Calculated properties

[r2SCAN meta-GGA] cubic dicalcium silicide: mean Bader basin volume (Ca) = 17.1 Å³, mean Bader basin volume (Si) = 57.6 Å³
[r²SCAN+rVV10] Rb2Cr2GeSe6 (C2/m): mean Bader basin volume (Rb) = 28.2 Å³, mean Bader basin volume (Cr) = 10.7 Å³, mean Bader basin volume (Ge) = 13.1 Å³, mean Bader basin volume (Se) = 31.3 Å³